At the HSE06 level, a fluorine interstitial defect next to an oxygen interstitial defect in 4H-SiC (4H polytype, charge 0, spin 1/2, about Cs symmetry, nucleus: C with 1 O at 1.40 Å and 3 Si at 1.84 to 2.22 Å, with the most spin) (remark: this charge is never the stable one) shows a ¹³C isotropic hyperfine parameter a$_{iso}$ of 110 MHz, an axial component b of the carbon-13 hyperfine tensor (A∥ = a + 2b) of 65.3 MHz, an atomic spin population (Voronoi partitioning) of 0.623 electrons, an integrated s spin density inside the atomic PAW sphere of 0.027 electrons and an integrated p spin density inside the atomic PAW sphere of 0.351 electrons.